Compound; Symmetry; System; Functional; Energy relative to the unstrained cell [meV/atom]; Uniaxial stress, positive in tension [GPa]
TaNb3AsBi3; Pmm2; -1.2% uniaxial strain along [010]; MACE-MPA-0 (machine-learned potential); 0.528; -0.653